Simulation summary

HISS gives one N atom replacing one O atom in amorphous In-Zn oxide (In:Zn atomic ratio 5:1) (first shell of the O site before the defect is introduced: Zn at 2.07 Å, In at 2.16, 2.19 and 2.33 Å) (remark: a learned potential made the glass; not checked against measurements, and a related check on crystals missed; a single hole may be bound too weakly; one site in one model; includes a lasting rearrangement of the glass) an effective two-electron correlation energy (U_eff) of -0.62 eV. r2SCAN meta-GGA gives N on O's site in amorphous In-Ga oxide (In:Ga = 2:1) (at an O site originally bonded to Ga at 1.90 Å, In at 2.03 Å, In at 2.18 Å) (remark: a learned potential made the glass; not checked against measurements, and a related check on crystals missed; a single hole may be bound too weakly; one site in one model) an effective two-electron correlation energy (U_eff) of 0.24 eV. r2SCAN meta-GGA predicts that C_Si near the 4H-SiC(1$\bar{1}$00)/SiO$_{2}$ interface (1.1 Å into the 4H-SiC from interface 1, at a site bonded to 3 C + 1 O) (remark: one site in one model; includes a wider rearrangement of the stack; its rebonding leaves an atom further out short of a bond; the same calculation in HSE06 missed its lab check) has an effective correlation energy U for defect charge q = +1 of 0.00 eV. HSE06 hybrid DFT predicts that interstitial H near the interface of amorphous Hf0.5Zr0.5O2 on amorphous SiO2 (0.1 Å into the amorphous Hf0.5Zr0.5O2 from interface 1, bonded to 1 O at charge +1, bonded to 1 Hf at charge -1) (remark: one site in one model; includes a wider rearrangement of the stack; not converged with the cell's size; its depth differs with its charge; this method missed its lab check) has an effective correlation energy U for defect charge q = 0 of -3.67 eV. r2SCAN meta-GGA predicts that interstitial O in amorphous InGaZnO4 of low density (5.24 g/cm³) (at a site where it rests at charge 0 as a peroxide ion, with O bonded to Ga at 1.93 Å, In at 2.28 Å, and O bonded to Zn at 1.96 Å, In at 2.22 Å) (remark: a learned potential made the glass; not checked against measurements, and a related check on crystals missed; a single hole may be bound too weakly; one site in one model; a lower form of another sort isn't counted) has an effective two-electron correlation energy (U_eff) of -0.39 eV. HISS predicts that H interstitial near the amorphous HfO$_{2}$/amorphous SiO$_{2}$ interface (within amorphous HfO$_{2}$, 4.0 Å off interface 2, attached to 1 O in charge state q = +1, to 3 Hf in charge state q = -1) (remark: one site in one model; the H stays a proton, with its electrons on the stack's own atoms; not converged with the cell's size; its depth differs with its charge; the same calculation in HSE06 missed its lab check) has an effective correlation energy U for defect charge q = 0 of -2.03 eV. r2SCAN meta-GGA gives a peroxo species hosting self-trapped holes (charge state +2) in amorphous In-Ga-Zn-O (cation composition 3:2:1) (on atoms within a few Å of an O site at the top of the valence band, originally bonded to Ga at 1.96 Å, Zn at 1.97 Å, Zn at 2.04 Å, In at 2.32 Å) (remark: a learned potential made the glass; not checked against measurements, and a related check on crystals missed; a single hole may be bound too weakly; one site in one model) an effective two-electron correlation energy (U_eff) of -0.09 eV. HSE06 hybrid DFT predicts that an N vacancy near the interface of SiO2 on GaN(1-100) (0.6 Å into the GaN from interface 2, at a site bonded to 3 Ga + 1 Si) (remark: one site in one model; the defect moves or rebonds away from this site; this method missed its lab check) has an effective correlation energy U for defect charge q = 0 of -0.16 eV. HISS predicts that a peroxo species hosting self-trapped holes (charge state +2) in amorphous In-Ga-Zn-O (cation composition 4:1:1) (localized within a few Å of an O site at the valence band maximum, originally coordinated by three In at 2.05, 2.11 and 2.15 Å) (remark: a learned potential made the glass; not checked against measurements, and a related check on crystals missed; a single hole may be bound too weakly; one site in one model) has an effective two-electron correlation energy (U_eff) of -0.07 eV. HSE06 hybrid DFT predicts that one N atom replacing one O atom in amorphous In-Ga oxide (In:Ga atomic ratio 1:2) (at an O site with original bond lengths of 1.90, 1.90 and 1.97 Å (Ga–O) and 2.54 Å (In–O)) (remark: a learned potential made the glass; not checked against measurements, and a related check on crystals missed; a single hole may be bound too weakly; one site in one model) has an effective two-electron correlation energy (U_eff) of -0.86 eV. TASK gives the hydrogen interstitial (H_i) in the vicinity of the interface between HfO$_{2}$/SiO$_{2}$ and Si$_{0.75}$Ge$_{0.25}$(001) coherently strained to silicon (interface 4: Si$_{0.75}$Ge$_{0.25}$(001)/SiO$_{2}$, lower Si$_{0.75}$Ge$_{0.25}$ face, 6.6 Å into Si$_{0.75}$Ge$_{0.25}$, coordination: 2 Si (q = +1), 1 Si (q = -1)) (remark: one site in one model; the same calculation in HSE06 missed its lab check) an effective correlation energy U for defect charge q = 0 of -0.29 eV. r2SCAN meta-GGA predicts that interstitial O in non-crystalline Ga$_{2}$O$_{3}$ (at a site where it relaxes in charge state 0 to a peroxide ion, with O–Ga bonds of 1.95 and 2.01 Å on one O and 2.02 and 2.13 Å on the other) (remark: a learned potential made the glass; not checked against measurements, and a related check on crystals missed; a single hole may be bound too weakly; one site in one model) has an effective two-electron correlation energy (U_eff) of -0.82 eV.